At the r2SCAN+rVV10 level, a freestanding nanosheet of polar Pmn2_1-phase HfO2 with (110) faces and 5 cation layers (2 O replaced with 2 NH per face per 47 Å² surface unit cell, indices based on a 3.4 × 5.1 × 3.8 Å unit cell) (remark: not checked against measurements) shows an ECoN in cation layer 1 from the surface (mean of both sides) of 5.6, an ECoN in cation layer 2 from the surface (mean of both sides) of 6.8 and an ECoN in cation layer 3 from the surface (mean of both sides) of 6.7.
At the rev-vdW-DF2 level, individual Y atom on a free-standing 1H-TaS2 monolayer in which O occupies one S site of the upper S plane (adsorption from the upper side, relaxed) shows an Y Bader charge of 1.85 e, a m_Hirshfeld(Y) of 0.00 μ_B, a net spin moment of 0 μ_B, a distance of closest approach between Y and O atoms of 2.06 angstrom, a distance of closest approach between Y and S atoms of 2.53 angstrom and a distance of closest approach between Y and Ta atoms of 3.20 angstrom.